Within HISS, O_i in a-In-Ga-Zn-O (In:Ga:Zn = 2:1:2) (at a site where it rests at charge 0 as a peroxide ion, with O bonded to Ga at 1.88 Å, Zn at 2.01 Å, and O bonded to In at 2.12 Å, Zn at 2.16 Å, In at 2.50 Å) (remark: a learned potential made the glass; not checked against measurements, and a related check on crystals missed; a single hole may be bound too weakly; one site in one model) is found to have a (0/-) acceptor level below the conduction band of 0.63 eV, a (-/2-) double acceptor level below the conduction band of 1.70 eV, a (0/-) acceptor level above the valence band of 2.67 eV and a (-/2-) double acceptor level above the valence band of 1.60 eV. An O atom (neighbours In at 2.10 Å (which has 6 O), In at 2.11 Å (5 O), Zn at 2.14 Å (4 O), In at 2.18 Å (4 O); 2.7 Å from the defect) at an O vacancy (charge 0; the missing O was bonded to 3 In and 1 Zn; nearest metals Zn at 1.9 Å, In at 2.0 Å, In at 2.1 Å, In at 2.3 Å and In at 3.7 Å) in In-Ga-Zn oxide (amorphous, 4:1:1 metal atomic ratio) (1 eV broadening, energies calibrated against the measured ZnO peak) was studied in r2SCAN with half a core hole (remark: not checked against measurements; a learned potential made the glass; it may ionize in a larger cell), where its peak absorption cross section at the oxygen K edge (1st peak out of 4) equals 0.93 Mb, its absolute height of the 2nd of 4 peaks in the oxygen K-edge absorption spectrum equals 0.79 Mb, its maximum cross-section of the 3rd of 4 peaks in the O K-edge absorption spectrum equals 0.76 Mb and its absolute height of the 4th of 4 oxygen K-edge XAS peaks equals 0.58 Mb. The C_Si defect in quartz (silica) (P3221) was studied in DD-RSH-CAM, where its zero-phonon line energy E_ZPL for capture of an electron by the defect with charge +1 equals 7.76 eV, its relaxation energy E_rel (electron capture, initial charge +1) equals 3.19 eV, its ⟨ħω⟩ (e⁻ capture, initial q = +1) equals 66 meV, its lower bound on the HR factor for electron capture at charge +1 equals 48.1, its classical barrier for nonradiative electron capture in the +1 charge state equals 1.64 eV and its photoluminescence peak energy for radiative recombination of a conduction-band electron with the defect in charge state +1 equals 4.57 eV. The etch step *PtCl + *Cl → PtCl2(g) (the Pt is an adatom, and takes Cl from the terrace) on (111) surface of platinum carrying 5.6 Cl per nm² on the terrace (1.07 nm² supercell) was studied in rev-vdW-DF2//r2SCAN+rVV10 (remark: not checked against measurements; its electronic state is in doubt; the open-shell product is less sure; the saddle may be that of another motion), where its highest overall barrier between any state and a later state, with the desorption step counted equals 3.01 eV.